Compound, Symmetry, System, Method, Remark, CBM effective mass [m_0]
tetragonal Ga₂GeTe, No. 122, -, GLLB-SC, -, 0.03
Ba2NiF6, P-3m1, -, SOGGA, doubtful, 4.48
tetragonal CdZn₄Se₄Te, No. 119, -, DFT (PBEsol), -, 0.08
monoclinic In₂ZrF₆, No. 12, -, DFT (PBEsol), doubtful: it relaxed to a cell whose proportions differ from the given one's by over 8%, 2.53
monoclinic InSeF, No. 12, -, rev-vdW-DF2, -, 0.23
triclinic HgPF₆Br, No. 1, -, GLLB-SC, -, 0.50
monoclinic K₂CaBr₄, No. 12, -, DFT-LDA, -, 0.73
monoclinic NaAgZn₂In₂S₆, No. 6, -, DFT (PBEsol), -, 0.15
AlGa3S4I4, Cm, -, HSE06+D3(BJ), doubtful, 0.39
monoclinic SrTcO₃, No. 12, -, SOGGA, -, 1.55
rhombohedral InSbO₃, No. 148, "freestanding sheet, 1 layer", PBEsol+D3, -, 0.93
tetragonal MgPbP₂, No. 122, -, r²SCAN+D3(BJ), -, 0.11
monoclinic Sn₂SiGeO₆, No. 12, -, rev-vdW-DF2, -, 0.50
orthorhombic InTiF₅, No. 44, -, r2SCAN meta-GGA, doubtful, 3.37
monoclinic Ge₂BiSb₃Te₈, No. 6, -, optB88-vdW, -, 0.10
rhombohedral Rb₃K₂CuAs₂, No. 166, -, DFT (PBEsol), -, 0.19